DFT results

harmonic transition-state theory on RPBE//rev-vdW-DF2 run on F-transfer step from adsorbed SiF3 to the Ru(0001) surface, SiF3* → SiF2* + F* finished: base-10 logarithm of the forward reaction rate constant in s⁻¹ at 200 °C = 1.4, base-10 logarithm of the forward reaction rate constant in s⁻¹ at 300 °C = 3.4, base-10 logarithm of the forward reaction rate constant in s⁻¹ at 400 °C = 4.9, log10 of the site-normalized backward rate constant in s⁻¹ at unit coverages, 300 °C = 9.3
transition-state theory on r²SCAN+rVV10 run on β-Si3N4(0001) with 6.0 NH2 and 6.0 NH per nm², etch step (*N)2SiF2 + HF(g) + MeOH(g) → (*N)SiF3 + *NH + CH3OH(g) (HF breaking the Si-N back bond, with MeOH as the proton's relay; once the site has reacted with 1 HF; the site also has a dative bond to *NH2), 1.50 nm² cell (remark: this method missed its lab check on barriers; a lower adsorbed state, with the proton already passed, may exist; a lower path may exist) finished: log10 of the forward rate constant (s⁻¹) at 25 °C, starting from the adsorbed reactant = -7.3, log10 of the forward rate constant (s⁻¹) at 250 °C, starting from the adsorbed reactant = 0.8, log10 of the forward rate constant (s⁻¹) at 600 °C, starting from the adsorbed reactant = 5.1
LAK + Landauer transport run on fcc Rh asymmetric Σ75 grain boundary (3 -4 0)/(2 -11 10) (52.2°) with interstitial O, rank 1 among 164 sites, lowest MLIP energy first, solute density 0.92 nm⁻² (remark: the same calculation in r2SCAN missed its lab check on pure metals' clean boundaries) finished: solute-induced increase in specific grain boundary resistance = 0.015 fΩ m², resistance-area product = 0.418 fΩ m², average reflection probability R for electrons incident from the (3 -4 0) grain = 49.7 %, average reflection probability R for electrons incident from the (2 -11 10) grain = 49.2 %, area-normalised Landauer conductance, G/A = 1.184 ×10¹⁵ S/m²
HSE06 on r²SCAN geometries run on GaN (P63mc), WZ, (11-22)[-1-123] shear loading, other σij = 0 (remark: on a coarse k-mesh that may miss the band edges) finished: Eg at σ_max(r2SCAN) = 2.00 eV
ωB97X-D3(BJ) run on gaseous RhCp(chd), name: (1,3-cyclohexadiene)(cyclopentadienyl)rhodium finished: zero-point vibrational energy (ZPVE) = 5.756 eV
B2GP-PLYP-D3(BJ)//ωB97X-D3(BJ) run on gas-phase DEA channel SiF3(O2CH) + e⁻ → SiF3 + O2CH⁻ (remark: not checked against measurements) finished: minimum energy thermochemically required for the reaction at 0 K = 1.92 eV
r²SCAN on r²SCAN+rVV10 geometries run on O(2×1)/Mo(110) with threefold-hollow adsorption at θ_O = 0.5, Cl atom (in ClH2Si; bonded to Si) of reacted SiH2Cl2 (split into ClH2Si (on O) and Cl (on Mo)), θ = 0.89 nm⁻² (remark: other products may be lower) finished: Bader atomic charge q(Cl) in the electronic ground state = -0.76 e, Cl Bader charge (core-hole state, incl. hole charge) = -0.03 e, number of electrons gained by the adsorbate on core-hole formation from Bader analysis, which overestimates the charge transfer = 0.30
transition-state theory on HSE06-D3(BJ)//r²SCAN+rVV10 run on clean GaN(10-10), reaction Al (adatom) + Ga (top layer) → Al (top layer) + Ga (adatom) (an adatom's exchange into the top layer), 1.32 nm² cell (remark: not checked against measurements) finished: log10 of the rate constant in s⁻¹ at 700 °C = 6.6, log10 of the rate constant in s⁻¹ at 900 °C = 7.6, log10 of the rate constant in s⁻¹ at 1100 °C = 8.4
HSE06 on r²SCAN geometries run on amorphous multicomponent oxide with In, Ga and Zn cations in a mole ratio of 3:1:2, O atom (bonded to 1 Ga and 3 Zn; 2.97 Å from the defect) at an O vacancy (charge 0; the missing O was bonded to 1 In, 1 Ga and 2 Zn; nearest metals In at 1.4 Å, Zn at 1.8 Å, Zn at 2.6 Å, Ga at 3.0 Å and Ga at 3.6 Å) (remark: such values missed their lab check; a learned potential made the glass) finished: ¹⁷O quadrupolar coupling constant C_Q = -4.46 MHz
HISS run on monoclinic HfO2 (P21/c), interstitial hafnium (Hf(i)), total spin moment of 0 μB in the +4 charge state and 1 μB in the +3 charge state (remark: an unsure charge correction; the host also self-traps holes; such barriers missed their lab check, and real ones can be far lower) finished: nonradiative hole capture barrier in the Marcus approximation, charge state +3 before capture = 2.40 eV
scalar-relativistic MP2 run on an isolated pair of neutral C and Sr atoms, lowest electronic state found, relative to the separate atoms (remark: not checked against measurements) finished: interaction energy at a separation of 0.4 Å = 954.4 eV, interaction energy at a separation of 0.45 Å = 691.8 eV, interaction energy at a separation of 0.5 Å = 514.2 eV, interaction energy at a separation of 0.6 Å = 302.4 eV, interaction energy at a separation of 0.7 Å = 185.4 eV, interaction energy at a separation of 0.8 Å = 113.5 eV
hybrid DFT (HSE06) run on α-quartz SiO2 (P3221), As on Si's site, in its lowest form at each charge (remark: not checked against measurements) finished: defect relaxation volume in charge state -1 at EF = E_VBM = 21.6 Å^3, relaxation volume in charge state -1 with the Fermi level at the conduction band minimum = 4.8 Å^3, dE_f/dε_∥ ((001) biaxial strain, tension positive, charge state -1, EF = E_VBM) = -83 meV/%, rate of change of the formation energy with uniaxial-stress tensile strain along [100], q = -1, Fermi energy at the valence band edge, lowest value over orientations = -60 meV/%, strain coefficient of the formation energy (tension positive) for uniaxial loading along [100] with free lateral relaxation, most positive over orientations, charge -1, Fermi level at EV = -5 meV/%
DFT (r2SCAN) run on non-crystalline Ga-Zn oxide of metal composition Ga:Zn = 1:2, Zn atom (with a share of the trapped electrons; neighbours O at 2.00, 2.02 and 2.07 Å; nearest metal Ga at 2.38 Å; 3.23 Å from the defect) at interstitial H (charge -1; as a hydroxyl; nearest metals Ga at 2.3 Å, Zn at 2.4 Å, Ga at 2.7 Å, Ga at 2.8 Å and Zn at 2.9 Å) (remark: a learned potential made the glass; metals trap two of the electrons, and in HSE06 such forms are almost never as stable as charge +1) finished: defect-induced increase in the s-electron population of the atom's sphere = 0.14
r²SCAN on PBEsol geometries run on Pt2Si (I4/mmm), random distribution of platinum vacancies, defect-to-lattice-site ratio 6.1:100, corresponding to 9% of the platinum positions (remark: even the perfect host changes shape in PBEsol, so it may not keep this structure) finished: DOS at EF = 0.28 states/(eV atom)
LAK on r²SCAN geometries run on non-crystalline In-Zn oxide of metal composition In:Zn = 1:3, O atom (bonded to 1 In and 3 Zn; 3.74 Å from the defect) at interstitial H (charge -1; as H on metal; nearest metals Zn at 1.6 Å, Zn at 1.7 Å, Zn at 2.6 Å, Zn at 2.6 Å and Zn at 2.8 Å) (remark: such values missed their lab check; a learned potential made the glass; usually not the lowest form at this charge; includes a lasting rearrangement of the glass) finished: ¹⁷O quadrupolar coupling constant C_Q = -3.85 MHz
r²SCAN+rVV10 run on anatase TiO2/GeO2 (001) superlattice, 3 cation planes alternating with 1, at zero stress, P-4m2 space group, undistorted anatase axes ordered a ≤ b (remark: not checked against measurements) finished: a-axis length = 3.734 Å, unit cell parameter b = 3.734 Å, lattice constant c = 9.594 Å, V/f.u. = 33.43 Å^3
RPBE//rev-vdW-DF2 run on Ti(NH2)CpCl3 adsorbed on N/Ti-terminated TiN(100) (remark: the same calculation in rev-vdW-DF2 missed its lab check) finished: ΔEf (vs. Ti(s), CH4(g), HCl(g), NH3(g), H2(g)) = 0.59 eV
harmonic transition-state theory on r²SCAN+rVV10//rev-vdW-DF2 run on surface reaction cyclo[CH(SiH3)CHCHCHCH](ads) → Cp(ads) + SiH3(ads) on Si-terminated MnP-type RhSi(011) (b < a < c setting) (remark: the same calculation in rev-vdW-DF2 missed its lab check on barriers; it probably has a faster way to split; only an estimate, as no saddle converged) finished: log10 of the site-normalized backward rate constant in s⁻¹ at unit coverages, 300 °C = 5.4, log10 of the reactive sticking coefficient at 300 °C = 0.0
transition-state theory on rev-vdW-DF2//r²SCAN+rVV10 (no better than guessing on published processes) run on bare Mo(110) against amorphous Si3N4 having 4.3 NH2 and 4.3 NH sites per nm², initial uptake of MoCl5 after the inhibitor methanesulfonic acid (100 Pa; a full layer wherever it stays), precursor partial pressure 10 Pa (remark: this method missed its lab check on sticking probabilities; first steps on ideal surfaces, not a film's selectivity; one patch of a glass that a learned potential made; the limits are for a further step that takes 1 s or no time; the slab has a lower form; this approach missed its lab check on selectivity; uptake on Mo(110) is rough; uptake on Si3N4 is rough) finished: lower limit of log_10[R_uptake(Mo(110))/R_uptake(Si3N4)] at 250 °C = 0.9, lower limit of log_10[R_uptake(Mo(110))/R_uptake(Si3N4)] at 400 °C = -2.1, lower limit of log_10[R_uptake(Mo(110))/R_uptake(Si3N4)] at 550 °C = -3.9, maximum log10 ratio of uptake rates, Mo(110) over Si3N4, at 250 °C (upper bound) = 12.7, maximum log10 ratio of uptake rates, Mo(110) over Si3N4, at 400 °C (upper bound) = 10.1, maximum log10 ratio of uptake rates, Mo(110) over Si3N4, at 550 °C (upper bound) = 8.5
rev-vdW-DF2 run on SiH2SiH2/MoSi2(110) (tetragonal phase, Mo/Si-terminated) finished: d_min(Si_ads-Si_surf) = 2.36 Å, d(Si_ads–Mo_surf), shortest = 2.56 Å, d(H_ads–Mo_surf), shortest = 1.85 Å, d_max(Si-H) within the adsorbate = 1.71 Å, internal Si-Si bond length of the adsorbate = 2.36 Å
DFT-LDA run on an antiparallel bilayer of HfSe2 sliding from AbC AcB to AbC BaC stacking, at +2% biaxial strain, sites lettered from the bottom, anions in capitals (remark: not checked against measurements) finished: EDW (shear wall, FK model) = 0.623 eV/nm, line energy of a tensile domain wall in the Frenkel-Kontorova model = 0.952 eV/nm, Frenkel–Kontorova width of a tensile-type domain wall = 6.87 nm
DFT (r2SCAN) run on MgO (Fm-3m), Co on Mg's site, charge +1 finished: on-site IFC of Co (isotropic) = 25.2 eV/Å²
r²SCAN-D4//PBE0-D3(BJ) run on gas-phase reaction Rh(iPr-amd)3 + H2 → RhH(iPr-amd)2 + HiPr-amd, iPr-amd: N,N'-diisopropylacetamidinato (remark: not checked against measurements) finished: ΔH_rxn at 298 K = 66.1 kJ/mol
r²SCAN+rVV10 run on Hf(NEtMe)4 adsorbed on bare NiSi(010), in the setting Pnma, whose b is the shortest axis, coverage 0.44 per nm², intact (remark: the thin slab distorts; the surface is metastable, as it has a lower form) finished: E_def,surf = 0.64 eV, deformation energy of the adsorbate = 2.49 eV, adsorbate-surface interaction energy E_int at the adsorbed geometry = -6.25 eV, adsorption energy contribution from nonlocal vdW correlation = -1.39 eV